Computed values

1. BiGaO3 (R3c): PBE length of lattice vector a 5.598 angstrom, c-axis length 13.98 angstrom
2. MoW2NbSe8 (Pmm2, no. 25), iron-on-tungsten substitution (site 2 of 2), 1 in 4: r2SCAN+rVV10 (remark: doubtful) near-Fermi-level density of states (DOS, window half-width ≈ 0.4 eV) 0.086 states/eV per atom
3. CdSeO3 (Pnma, no. 62): LDA enthalpy of formation -1.21 eV/atom [experiment: CdSeO3 (phase not stated): formation enthalpy = -139.1 kcal/mol (298 K)]
4. (11-20)-oriented PbSiGe2 surface (P3m1, no. 156), 4.2 Å film: PBEsol surface energy γ 0.65 J/m²